Calculated properties

[r2SCAN-D4//ωB97X-D3(BJ)] gas-phase proton-transfer reaction BBr(NH2)2 + NH3 → B(NH2)3 + HBr: H(products) − H(reactants) at 298 K = 9.8 kJ/mol
[ωB97M-V//ωB97X-D3(BJ)] gas-phase ligand exchange Nb(N(CH3)2)5 + Si2H6 → NbH(N(CH3)2)4 + CH3N(CH3)SiH2SiH3 (remark: not checked against measurements): H(products) − H(reactants) at 298 K = 17.5 kJ/mol, ΔG of reaction at 100 °C and 1 bar = -4.0 kJ/mol, ΔG of reaction at 200 °C and 1 bar = -8.4 kJ/mol, ΔG of reaction at 300 °C and 1 bar = -12.4 kJ/mol, ΔG of reaction at 400 °C and 1 bar = -16.2 kJ/mol
[ωB97M-V//ωB97X-D3(BJ)] vapor-phase conversion of MoI4 and Zn(C2H5)2 into Mo(C2H5)I3 and Zn(C2H5)I by exchange of ligands (remark: not checked against measurements): H(products) − H(reactants) at 298 K = -74.0 kJ/mol, ΔG of reaction at 100 °C and 1 bar = -78.1 kJ/mol, ΔG of reaction at 200 °C and 1 bar = -79.9 kJ/mol, ΔG of reaction at 300 °C and 1 bar = -81.9 kJ/mol, ΔG of reaction at 400 °C and 1 bar = -84.0 kJ/mol
[PBE0-D3(BJ)//ωB97X-D3(BJ)] gas-phase proton-transfer reaction Ta(CH3O)2Cl3 + CH3OH → Ta(CH3O)3Cl2 + HCl (remark: the same calculation in ωB97M-V missed its lab check on transition metals' reaction enthalpies): H(products) − H(reactants) at 298 K = -1.3 kJ/mol
[PW6B95-D3(BJ)//ωB97X-D3(BJ)] the gas-phase protolysis TaH(NH2)2Cp2 + NH3 → Ta(NH2)3Cp2 + H2 (remark: the same calculation in ωB97M-V missed its lab check on transition metals' reaction enthalpies): H(products) − H(reactants) at 298 K = 1.7 kJ/mol
[PW6B95-D3(BJ)//ωB97X-D3(BJ)] the gas-phase protolysis Ru(NH2)2Cl2 + NH3 → Ru(NH2)3Cl + HCl (remark: the same calculation in ωB97M-V missed its lab check on transition metals' reaction enthalpies): H(products) − H(reactants) at 298 K = 48.3 kJ/mol
[r2SCAN-D4//ωB97X-D3(BJ)] abstraction RuH2(PF3)4(g) + H(g) → RuH(PF3)4(g) + H2(g) (remark: the same calculation in ωB97M-V missed its lab check on transition metals' reaction enthalpies): H(products) − H(reactants) at 298 K = -115.7 kJ/mol
[PW6B95-D3(BJ)//ωB97X-D3(BJ)] gas-phase abstraction by CH3 from the ruthenium complex Ru(cymene)(chd), yielding Ru(cyclo[C(C(CH3)2)CHCHC(CH3)CHCH])(chd) and CH4, chd: 1,3-cyclohexadiene, cymene: p-cymene (remark: the same calculation in ωB97M-V missed its lab check on transition metals' reaction enthalpies): H(products) − H(reactants) at 298 K = -84.2 kJ/mol
[PBE0-D3(BJ)//ωB97X-D3(BJ)] the gas-phase ligand exchange SnH2(CH3)2 + AlH3 → SnH3(CH3) + AlH2(CH3) (remark: not checked against measurements): H(products) − H(reactants) at 298 K = -22.7 kJ/mol
[ωB97M-V//ωB97X-D3(BJ)] vapor-phase conversion of GaH2F and BH3 into GaH3 and BH2F by exchange of ligands (remark: not checked against measurements): H(products) − H(reactants) at 298 K = -49.0 kJ/mol, ΔG of reaction at 100 °C and 1 bar = -48.8 kJ/mol, ΔG of reaction at 200 °C and 1 bar = -48.6 kJ/mol, ΔG of reaction at 300 °C and 1 bar = -48.3 kJ/mol, ΔG of reaction at 400 °C and 1 bar = -48.0 kJ/mol
[r2SCAN-D4//ωB97X-D3(BJ)] vapor-phase oxidative addition (OA) step MoBr4 + HI → MoHBr4I (remark: the same calculation in ωB97M-V missed its lab check on transition metals' reaction enthalpies; a species has a lower, rearranged form): H(products) − H(reactants) at 298 K = 86.0 kJ/mol
[PBE0-D3(BJ)//ωB97X-D3(BJ)] the gas-phase ligand exchange InF3 + GeH4 → InHF2 + GeH3F (remark: not checked against measurements): H(products) − H(reactants) at 298 K = -38.2 kJ/mol
[CCSD(T)//ωB97X-D3(BJ)] gas-phase proton-transfer reaction HfH3I + H2 → HfH4 + HI (remark: the same calculation in ωB97M-V missed its lab check on transition metals' reaction enthalpies): H(products) − H(reactants) at 298 K = 197.2 kJ/mol
[PBE0-D3(BJ)//ωB97X-D3(BJ)] gas-phase insertion MoCp2Cl2 + SiF2 → Mo(SiClF2)Cp2Cl (remark: the same calculation in ωB97M-V missed its lab check on transition metals' reaction enthalpies): H(products) − H(reactants) at 298 K = -270.2 kJ/mol
[PW6B95-D3(BJ)//ωB97X-D3(BJ)] gas-phase proton-transfer reaction TiBr3F + HF → TiBr2F2 + HBr (remark: the same calculation in ωB97M-V missed its lab check on transition metals' reaction enthalpies): H(products) − H(reactants) at 298 K = -20.6 kJ/mol
[PW6B95-D3(BJ)//ωB97X-D3(BJ)] gas-phase abstraction Rh(EtCp)(CO)2 + O → Rh(cyclo[C(CH2CH2)CHCHCHCH])(CO)2 + OH (remark: the same calculation in ωB97M-V missed its lab check on transition metals' reaction enthalpies): H(products) − H(reactants) at 298 K = -5.4 kJ/mol
[ωB97M-V//ωB97X-D3(BJ)] gas-phase addition of H2O onto W((CH3)3CN)2(N(CH3)2)2, yielding the adduct W((CH3)3CNH)((CH3)3CN)(N(CH3)2)2(OH) (remark: not checked against measurements): H(products) − H(reactants) at 298 K = -47.6 kJ/mol, ΔG of reaction at 100 °C and 1 bar = 16.4 kJ/mol, ΔG of reaction at 200 °C and 1 bar = 32.9 kJ/mol, ΔG of reaction at 300 °C and 1 bar = 49.0 kJ/mol, ΔG of reaction at 400 °C and 1 bar = 64.9 kJ/mol
[ωB97M-V//ωB97X-D3(BJ)] formation of BCl2 and GeH3Cl from BCl3 and GeH3 via gas-phase abstraction: H(products) − H(reactants) at 298 K = 96.9 kJ/mol, ΔG of reaction at 100 °C and 1 bar = 91.4 kJ/mol, ΔG of reaction at 200 °C and 1 bar = 90.0 kJ/mol, ΔG of reaction at 300 °C and 1 bar = 88.7 kJ/mol, ΔG of reaction at 400 °C and 1 bar = 87.4 kJ/mol
[ωB97M-V//ωB97X-D3(BJ)] the gas-phase silylation Sc(Me-amd)Cp2 + Si2H6 → Sc(SiH3)Cp2 + SiH3N(C(CH3)(NCH3))(CH3), Me-amd: N,N'-dimethylacetamidinate (remark: not checked against measurements): H(products) − H(reactants) at 298 K = 126.5 kJ/mol, ΔG of reaction at 100 °C and 1 bar = 120.0 kJ/mol, ΔG of reaction at 200 °C and 1 bar = 118.4 kJ/mol, ΔG of reaction at 300 °C and 1 bar = 116.8 kJ/mol, ΔG of reaction at 400 °C and 1 bar = 115.2 kJ/mol
[ωB97M-V//ωB97X-D3(BJ)] gas-phase proton-transfer reaction SiH2IOCH3 + CH3OH → SiH2(OCH3)2 + HI: H(products) − H(reactants) at 298 K = -28.6 kJ/mol, ΔG of reaction at 100 °C and 1 bar = -19.8 kJ/mol, ΔG of reaction at 200 °C and 1 bar = -16.9 kJ/mol, ΔG of reaction at 300 °C and 1 bar = -13.9 kJ/mol, ΔG of reaction at 400 °C and 1 bar = -11.0 kJ/mol
[ωB97M-V//ωB97X-D3(BJ)] gas-phase proton-transfer reaction Ta(OH)F4 + H2O → Ta(OH)2F3 + HF (remark: this method missed its lab check on transition metals' reaction enthalpies): H(products) − H(reactants) at 298 K = 30.5 kJ/mol, ΔG of reaction at 100 °C and 1 bar = 32.9 kJ/mol, ΔG of reaction at 200 °C and 1 bar = 33.2 kJ/mol, ΔG of reaction at 300 °C and 1 bar = 33.4 kJ/mol, ΔG of reaction at 400 °C and 1 bar = 33.4 kJ/mol
[PBE0-D3(BJ)//ωB97X-D3(BJ)] gas-phase abstraction process Al(CH3CH(CH3)O)(CH3)2 + CF3 → Al(CH3C(CH3)O)(CH3)2 + CHF3: H(products) − H(reactants) at 298 K = -58.2 kJ/mol
[ωB97M-V//ωB97X-D3(BJ)] abstraction Al(C2H5)3(g) + Br(g) → Al(CH3CH)(C2H5)2(g) + HBr(g): H(products) − H(reactants) at 298 K = 27.7 kJ/mol, ΔG of reaction at 100 °C and 1 bar = 15.0 kJ/mol, ΔG of reaction at 200 °C and 1 bar = 11.3 kJ/mol, ΔG of reaction at 300 °C and 1 bar = 7.5 kJ/mol, ΔG of reaction at 400 °C and 1 bar = 3.7 kJ/mol
[CCSD(T)//ωB97X-D3(BJ)] gas-phase proton-transfer reaction Pt(OH)F5 + H2O → Pt(OH)2F4 + HF (remark: the same calculation in ωB97M-V missed its lab check on transition metals' reaction enthalpies; a large T1 diagnostic; strong spin-orbit coupling is left out): H(products) − H(reactants) at 298 K = -77.1 kJ/mol